DFT-r2SCAN run on IrGeAs (100) surface [P21/c] finished: E_ad of O using r²SCAN = 0.75 eV, E_ad of N using r²SCAN = 1.14 eV, E_ads(N) − E_ads(O) (r2SCAN) = 0.395 eV
DFT-r2SCAN run on Mn5Co6Al (010) surface [Cmmm] finished: E_ad of O using r²SCAN = -1.10 eV, E_ad of N using r²SCAN = -1.34 eV, E_ads(N) − E_ads(O) (r2SCAN) = -0.24 eV
DFT-r2SCAN run on Ta2AlC MAX phase (0001) surface finished: E_ad of O using r²SCAN = -2.74 eV
DFT-r2SCAN run on CaYIn (11-24) surface [P63/mmc], slab: large finished: E_ad of O using r²SCAN = -4.03 eV
DFT-r2SCAN run on FeCo2 (110) surface [P4/mmm] finished: E_ad of O using r²SCAN = -0.856 eV
DFT-r2SCAN run on Fe5Ni2 (001) surface [I4/mmm] finished: E_ad of O using r²SCAN = -0.09 eV, E_ad of C using r²SCAN = 1.91 eV, E_ads(C) − E_ads(O) (r2SCAN) = 2.00 eV
DFT-r2SCAN run on Mo2CuP (110) surface [C2/m] finished: E_ad of O using r²SCAN = -1.65 eV, E_ad of N using r²SCAN = -1.61 eV, E_ads(N) − E_ads(O) (r2SCAN) = 0.042 eV
DFT-r2SCAN run on Ti2Ni3Rh3 [Pmmm], (112) surface finished: E_ad of O using r²SCAN = -1.29 eV, E_ad of N using r²SCAN = -0.86 eV, E_ads(N) − E_ads(O) (r2SCAN) = 0.432 eV
DFT-r2SCAN run on Zr4NbNi4P4 [I4/m] (remark: −1.73 eV on another face) finished: E_ad of O using r²SCAN = -3.22 eV
DFT-r2SCAN run on WRh (001) surface [Pmma] finished: E_ad of O using r²SCAN = -1.25 eV, E_ad of C using r²SCAN = 1.50 eV, E_ads(C) − E_ads(O) (r2SCAN) = 2.751 eV
DFT-r2SCAN run on BaCu3O4 (001) surface [Cmmm] finished: E_ad of O using r²SCAN = 2.20 eV, *OH adsorption energy ΔE from r2SCAN = 0.14 eV, ΔE(O*) − ΔE(OH*) computed with r2SCAN = 2.06 eV
DFT-r2SCAN run on Ba2Pd5As3 (010) surface [Ibam] finished: E_ad of O using r²SCAN = 0.64 eV, *CO adsorption energy ΔE from r2SCAN = -1.50 eV, ΔE(O*) − ΔE(CO*) computed with r2SCAN = 2.141 eV
DFT-r2SCAN run on Fe3NiAs8 (110) surface [P2/m] finished: E_ad of O using r²SCAN = 0.92 eV, E_ad of C using r²SCAN = 3.64 eV, E_ads(C) − E_ads(O) (r2SCAN) = 2.72 eV
DFT-r2SCAN run on Co2VGa (110) surface [Fm-3m] finished: E_ad of O using r²SCAN = -1.556 eV
DFT-r2SCAN run on HfTaGaC (0001) surface [P63mc], slab: large finished: E_ad of O using r²SCAN = -3.757 eV
DFT-r2SCAN run on cubic Laves phase YIr2, slab: large (remark: −1.47 eV and −1.44 eV on other faces) finished: E_ad of O using r²SCAN = -2.19 eV
DFT-r2SCAN run on WMo2 (001) surface [Fmmm] finished: E_ad of O using r²SCAN = -1.88 eV, E_ad of C using r²SCAN = 1.33 eV, E_ads(C) − E_ads(O) (r2SCAN) = 3.21 eV
DFT-r2SCAN run on Pd5HgSe (001) surface [P4/mmm], slab: large finished: E_ad of O using r²SCAN = 1.416 eV
DFT-r2SCAN run on Fe2B7 (010) surface [Pbam] finished: E_ad of O using r²SCAN = -1.541 eV
DFT-r2SCAN run on Rb2CuF5 [P4/mmm], (111) surface finished: E_ad of O using r²SCAN = 4.207 eV
DFT-r2SCAN run on Hf2Co3Ni4 [C2/m], (001) surface finished: E_ad of O using r²SCAN = -1.415 eV
DFT-r2SCAN run on Zr4Cu3As8 [P-42m], (001) surface, slab: large finished: E_ad of O using r²SCAN = -1.60 eV
DFT-r2SCAN run on Ti7TaC8 (100) surface [Fm-3m] finished: E_ad of O using r²SCAN = 0.035 eV
DFT-r2SCAN run on Ni5SiP [P4/mmm], (112) surface finished: E_ad of O using r²SCAN = -0.31 eV, E_ad of N using r²SCAN = 0.01 eV, E_ads(N) − E_ads(O) (r2SCAN) = 0.32 eV